Simulation summary

With DFT-r2SCAN, we obtain for the F_O defect in a-Ga-Zn-O (Ga/Zn = 5/1) (charge -1, as a fluoride ion, with two electrons trapped near it, with F bonded to Ga at 1.83 Å, Ga at 2.16 Å) (remark: a learned potential made the glass) a highest harmonic wavenumber of the defect's atoms, with the host held of 498 cm-1 and a Bader charge of that F of -0.79 e. Calculations on the dication [Ru(C3H4N2)2(H2O)4]²⁺ in water (octahedral, singlet, ligand bound by 2 ring N, protonated at ring N ×2; ligand, in any protonation state: imidazole) with ωB97M-V/SMD//B3LYP-D4 with no outer waters yield a Wiberg bond order from Ru to the ligand's ring N of 0.47, a lowest Wiberg bond order from Ru to water of 0.23 and a highest Wiberg bond order from Ru to water of 0.29. With PBEsol ΔSCF on r²SCAN+rVV10 geometries, we obtain for a C atom (bonded to 2 F and C) of intact adsorbed hexafluorobutadiene on bare monoclinic-phase ZrO2 (-111) substrate (surface coverage 0.75 nm⁻²) (remark: its lab check passed, but had no case like this; at best metastable, as a reacted form is lower) a core-level C 1s binding energy (from the vacuum level of the adsorbate-free surface, calibrated to one measured line) of 294.44 eV. Calculations on a surface N atom (bonded to 5 Ti, and to Mo of the adsorbate; level with the adsorbate-free surface's top heavy atom) beside intact adsorbed MoOCl4 on bare TiN (100) substrate (surface coverage 0.86 nm⁻²) with r²SCAN on r²SCAN+rVV10 geometries (remark: partly dissociated, with a bond stretched by over 18%; may be in another magnetic state; may include a change of magnetic state) yield a Bader charge of N (with the core hole, counting its charge) of -1.50 e. With r²SCAN with semicore states, we obtain for an O atom (bonded to 3 In and 1 Ga at 2.11 to 2.19 Å) in In-Ga-O in the amorphous phase (In:Ga at. ratio 1:2) (defect-free, melt-quenched sample 5) (remark: such values missed their lab check; a learned potential made the glass) a quadrupole coupling C_Q of ¹⁷O of 2.54 MHz. With r²SCAN on r²SCAN+rVV10 geometries, we obtain for the reaction In-O + H2S → In-SH + H-O of one molecule with one In-O bond in amorphous In2O3 (at one 2.1 Å bond picked as typical, with the attacked In bonded to 5 O, and the leaving O to 4 In at angles of 99°, 106° and 126° to the bond) (remark: the same calculation in r2SCAN+rVV10 missed its lab check on reaction energies; a learned potential made the glass; other bonds change too; the search is unsure in glasses with a metal; includes a lasting rearrangement of the glass) a reaction energy (from the free gas and the empty glass, negative if favourable) of 3.12 eV. With HISS, we obtain for In on Si's site next to In on Si's site in diamond cubic Si in Fd-3m (net spin 0 μB at charge 0 and 1 μB at charge -1) (remark: such barriers missed their lab check, and real ones can be far lower) a classical capture barrier from the configuration-coordinate curves (electron capture at charge 0) of 0.07 eV, a Marcus capture barrier (electron capture at charge 0) of 0.08 eV and a Marcus capture barrier (hole capture at charge -1) of 0.60 eV. With HISS, we obtain for interstitial oxygen near the interface between amorphous ZrO2 and the underlying amorphous Al2O3 (4.3 Å deep in a-ZrO2 from interface 1, 1 O + 2 Zr bonded in charge state +2, 3 Zr bonded in charge state -2) (remark: one site in one model; its depth differs with its charge; the same calculation in HSE06 missed its lab check) an effective correlation energy U (charge 0) of 1.66 eV and an effective correlation energy U (charge -1) of -1.13 eV. With transition-state theory with Eckart tunneling on PBE0-D3(BJ)//ωB97X-D3(BJ), we obtain for the gas-phase protolysis Ru(dmpd)2 + HI → Ru(dmpd)I + Hdmpd (Hdmpd: 2,4-dimethyl-1,3-pentadiene, dmpd: 2,4-dimethylpentadienyl) (remark: the same calculation in ωB97M-V missed its lab check on rates) a log10 of the rate constant in cm³ molecule⁻¹ s⁻¹ (100 °C, high-pressure limit) of -14.2, a log10 of the rate constant in cm³ molecule⁻¹ s⁻¹ (200 °C, high-pressure limit) of -14.1, a log10 of the rate constant in cm³ molecule⁻¹ s⁻¹ (300 °C, high-pressure limit) of -14.1 and a log10 of the rate constant in cm³ molecule⁻¹ s⁻¹ (400 °C, high-pressure limit) of -14.0. Calculations on a recoil event initiated on the tellurium sublattice of Sb2Te3 (tetradymite, 140-atom cell, T = 0 K, lattice relaxed with r2SCAN+rVV10, knock-on atom with 3 Sb neighbours, launched along [0.93 -1 0.07 -0.01], 36° from pointing straight at a bonded neighbour, 1.8 Å miss distance from the Sb atom 2.4 Å ahead, one MD trajectory, recoil energy 8.29 eV) with r²SCAN molecular dynamics yield a kinetic energy of the struck atom (at 8.04 fs) of 8.13 eV, a kinetic energy of the struck atom (at 11.25 fs) of 7.96 eV, a kinetic energy of the struck atom (at 17.79 fs) of 7.38 eV, a kinetic energy of the struck atom (at 24.63 fs) of 6.43 eV, a kinetic energy of the struck atom (at 36.03 fs) of 4.60 eV and a kinetic energy of the struck atom (at 54.51 fs) of 3.24 eV. With TASK, we obtain for O vacancy in the vicinity of the a-InGaZnO4/a-SiO2 interface (model no. 2) (within non-crystalline SiO2, 1.7 Å from interface no. 1) (remark: one site in one model; a metastable level in HSE06; a nearby site is lower; a lower state of another sort isn't counted; includes a wider rearrangement of the stack; the same calculation in HSE06 missed its lab check) a transition level above valence band of amorphous InGaZnO4 (+2/+1) of 2.13 eV. With CCSD(T)//ωB97X-D3(BJ), we obtain for the gas-phase dissociative ionization e⁻ + LaCl2(OtBu) → LaCl(OtBu)⁺ + Cl + 2 e⁻ (remark: not checked against measurements) a thermochemical threshold energy at 0 K of 10.46 eV. Calculations on sodium on a lattice site in cubic diamond (C) (charge state +1, 2 unpaired electrons) with r²SCAN + T-matrix (remark: not checked against measurements; leaves out scattering by the defect's spin or reorientation; rough, as its spin state depends on the k-points) yield a lowest resonant phonon-scattering frequency (sharp or broad, from the scattering phase shifts) of 6.2 THz. With DD-PBE0 on HSE06 geometries, we obtain for nickel replacing lanthanum in hexagonal La2O3 (charge +1, spin 2, about Cs symmetry, nucleus: Ni with 4 O at 1.86 to 1.93 Å, part of the defect and with the most spin) (remark: transition-metal guests' couplings missed their lab check; a lower, rearranged state exists; the orbital term is left out, and may be large) an axial ⁶¹Ni hyperfine coupling b (A∥ = a + 2b) of 14.7 MHz. Calculations on O_i near the SiO2/Si0.5Ge0.5(001) interface, Si0.5Ge0.5 coherently strained to Si (0.8-Å depth in Si0.5Ge0.5 relative to interface 2, 2 Si first neighbours at q = 0 versus 2 at q = -2) with TASK (remark: one site in one model; one charge is only metastable; its rebonding leaves an atom further out short of a bond; its depth differs with its charge; the same calculation in HSE06 missed its lab check) yield a transition level above valence band of Si0.5Ge0.5 (-1/-2) of 0.74 eV. With ωB97M-V/SMD//B3LYP-D4, we obtain for SiGe etching by aqueous HF2⁻ plus NH4⁺ (cluster SiH2(OH)-GeH3, Si-Ge bond broken) (1 M pre-complexed etchant, +3 explicit H2O, associative route) (remark: this method missed its lab check) a Gibbs energy of the product complex relative to the separated reactants (25 °C) of -95.3 kJ/mol.